DFT results

formula, symmetry, functional, result
CdSb2, I4_122, PET-OMAD-S (machine-learned potential), elastic constant C44 21.11 GPa; Poisson's ratio (Hill average) 0.310
K3Ta2NbO9, P-3m1, MACE-MPA-0 (machine-learned potential), elastic constant C44 126.6 GPa; Poisson's ratio (Hill average) 0.235; longitudinal speed of sound in a polycrystal 7.234 km/s; transverse speed of sound in a polycrystal 4.256 km/s; elastic Debye temperature 594.6 K